DFT results

When NaB3H8 in Pmn2_1, orthorhombic is calculated with r2SCAN+rVV10, the energy above hull is 56 meV/atom, the cohesive energy is 3.44 eV/atom and the density is 1.10 g/cm³.